{"compound": "ordered In0.6Ga0.4P0.6As0.4", "space_group": "#44", "system": "under biaxial strain of +2% in the (001) plane", "method": "MACE-MPA-0+D3(BJ) (machine-learned potential)", "cell volume per atom [Å³/atom]": 25.0}
{"compound": "SrTaNO2", "space_group": "P4mm", "method": "DFT-PBEsol", "θ_D from elastic constants [K]": 471.9}
{"compound": "IrSb2", "space_group": "#225", "method": "DFT-PBEsol", "formation energy [eV/atom]": -0.17}
{"compound": "RbNa2CuO2", "space_group": "#139", "method": "DFT-r2SCAN", "effective mass of electrons [m₀]": 0.70}
{"compound": "Mg3Y2Hf", "space_group": "#123", "method": "DFT-r2SCAN", "cell volume per atom [Å³/atom]": 25.3}
{"compound": "ordered AlAs0.4Sb0.6", "space_group": "#160", "method": "HISS", "calculated band gap [eV]": 1.48}
{"compound": "CdMnP", "space_group": "P4/nmm", "method": "DFT-PBEsol", "bulk modulus B_0 [GPa]": 130}
{"compound": "ZrTaWMo", "space_group": "#6", "method": "DFT (LDA)", "cell volume per atom [Å³/atom]": 16.9}
{"compound": "IrCo2AlGa2", "space_group": "#107", "method": "SevenNet-l3i5 (machine-learned potential)", "formation energy [eV/atom]": -0.47}
{"compound": "rhombohedral tungsten(IV) sulfide", "system": "under biaxial strain of +1.2% in the (0001) plane", "method": "GFN1-xTB (tight binding)", "remark": "doubtful: it relaxed to a cell whose proportions differ from the given one's by over 8%", "E_strained − E_unstrained [meV/atom]": 3.615, "mean in-plane normal stress in the tension-positive convention [GPa]": 2.773}
{"compound": "SrTi2C2", "space_group": "#139", "system": "at the lattice parameters of SrMn2C2", "method": "DFT-r2SCAN", "calculated band gap [eV]": 0.00}
{"compound": "NbPdGa", "space_group": "#194", "method": "SevenNet-0 (machine-learned potential)", "cell volume per atom [Å³/atom]": 16.0}
{"compound": "InBiTe2", "space_group": "#160", "method": "B1WC", "calculated band gap [eV]": 0.83}
{"compound": "MoPd", "space_group": "#51", "method": "DFT-HSE06", "density of states within about 0.2 eV of the Fermi energy [states/eV per atom]": 0.554, "average Fermi velocity [10⁵ m/s]": 4.849}
{"compound": "ordered Si0.75Ge0.25Cl2", "space_group": "#6", "method": "rVV10", "formation energy [eV/atom]": -1.05}
{"compound": "LaNi2Si2", "space_group": "I4/mmm", "system": "on the lattice of ScNi2Si2", "method": "DFT (LDA)", "remark": "doubtful: the average over energy may be far from the value at the Fermi level itself, and can even change the other way", "density of states within about 0.2 eV of the Fermi energy [states/eV per atom]": 0.844}